Computed values

Compound  Case  Theory  Remark  Result
Fe_2 on clean GaN(10-10)  lowest-energy structure found, unreacted with the surface  rev-vdW-DF2  the same calculation in r2SCAN+rVV10 missed its lab check  formation energy per atom with respect to bulk metal 1.68 eV; per-atom atomization energy of the supported cluster, to free atoms and the bare surface 3.35 eV
Mg_2 on clean InP(110)  lowest-energy structure found, unreacted with the surface  r2SCAN+rVV10  this method missed its lab check; the flat form isn't level  formation energy per atom with respect to bulk metal 0.24 eV; per-atom atomization energy of the supported cluster, to free atoms and the bare surface 1.57 eV
2-atom cobalt cluster supported on α-cristobalite SiO2(101) with Si-H groups at a coverage of 4.9 nm⁻²  lowest-energy structure found, unreacted with the surface  r2SCAN+rVV10  this method missed its lab check; rests on an intact structure that is metastable against reacting with the surface; the flat form may be barely stable, or a saddle; the reference is hcp Co, though this method puts fcc lower  formation energy per atom with respect to bulk metal 3.30 eV
Nb6 cluster adsorbed on the bare TiN(111) surface with Ti termination  lowest-energy structure found, unreacted with the surface  RPBE  the same calculation in r2SCAN+rVV10 missed its lab check; a larger cell may hold a lower, longer shape; the slab's magnetism may be an artefact  formation energy per atom with respect to bulk metal 0.56 eV; per-atom atomization energy of the supported cluster, to free atoms and the bare surface 5.82 eV; energy required to break up into separate 4- and 2-atom clusters on the surface 0.74 eV; energy required to break up into separate 3- and 3-atom clusters on the surface 1.12 eV
Pd_4 on clean ZrN(100)  lowest-energy structure found, unreacted with the surface  RPBE  the same calculation in r2SCAN+rVV10 missed its lab check; the program warned about an electronic state; this method wrongly makes the bulk metal magnetic; a cluster changed between flat and heaped in this method; the flat form isn't level  formation energy per atom with respect to bulk metal 0.32 eV